monoclinic Cu5InTe4 [Cm, no. 8] | r²SCAN+rVV10 | volume: 23.4 Å³ per atom
monoclinic La2NiSnS6 [P21/m, no. 11] | r²SCAN+rVV10 | formation energy: -1.48 eV per atom
monoclinic Sc2WN4 [P21/c, no. 14] | r2SCAN | volume: 11.1 Å³ per atom
monoclinic GeSi2N4 [P21/m, no. 11] | r²SCAN+rVV10 | density: 4.00 g/cm³ | cohesive energy: 5.66 eV/atom